{"formula": "amorphous InZnO_x (In/Zn = 1/5)", "case": "In atom (neighbours O at 2.11, 2.17, 2.23 and 2.30 Å; H at 1.74 Å; nearest metal Zn at 3.05 Å; 1.74 Å from the defect) at an O vacancy holding two H (charge 0; as two H on metals; the missing O was bonded to 3 In; nearest metals In at 2.0 Å, In at 2.3 Å, In at 2.8 Å, Zn at 3.5 Å and Zn at 3.6 Å)", "xc": "HSE06 on r2SCAN geometries", "remark": "such values missed their lab check, which had only other elements; a learned potential made the glass", "quadrupole coupling C_Q of ¹¹⁵In [MHz]": -345, "field-gradient asymmetry η": 0.74}
{"formula": "the aqueous cleavage of the Si-O bond of SiF3-OSiH3 (a cluster model of SiO2) by F⁻", "case": "3 further explicit waters, etchant at 1 mol/L, associative path", "xc": "ωB97M-V/SMD//B3LYP-D4", "remark": "this method missed its lab check", "electronic energy of the reactant complex relative to the separated reactants [kJ/mol]": -18.5, "electronic energy of the first intermediate relative to the separated reactants (adduct) [kJ/mol]": -101.9, "electronic energy of the second transition state relative to the separated reactants (Si-O forms) [kJ/mol]": -88.6, "electronic energy of the second intermediate relative to the separated reactants (adduct) [kJ/mol]": -114.3, "electronic energy of the third transition state relative to the separated reactants (3 H transfers) [kJ/mol]": -68.6, "electronic energy of the third intermediate relative to the separated reactants (adduct) [kJ/mol]": -90.4}